Calculated properties

a-InGaZnO4, O atom (bonded to 1 In, 1 Ga and 2 Zn; 2.86 Å from the defect) at interstitial H (charge -1; as a hydroxyl; nearest metals Ga at 2.5 Å, In at 2.6 Å, Zn at 2.8 Å, Zn at 2.9 Å and In at 3.1 Å) by HSE06 on r2SCAN geometries (remark: such values missed their lab check; a learned potential made the glass; it may ionize in a larger cell; metals trap two of the electrons, and in HSE06 such forms are almost never as stable as charge +1) → nuclear quadrupole coupling constant C_Q of ¹⁷O -1.73 MHz